DFT results

r²SCAN run on TaWMo2 in P2/m, no. 10 finished: minimum first-shell distance around Mo = 2.746 Å, longest Mo bond length in the first coordination shell = 2.777 Å
SevenNet-0 (machine-learned potential) run on BaSnZr2O6 in Pmm2, no. 25 finished: Voigt–Reuss–Hill shear modulus = 55.91 GPa, Hill Young's modulus EH = 143.9 GPa, Voigt-Reuss-Hill Poisson ratio ν_VRH = 0.287, polycrystalline longitudinal elastic wave velocity vl = 5.694 km/s, isotropic aggregate VS = 3.112 km/s, Debye temperature derived from elastic moduli = 415.5 K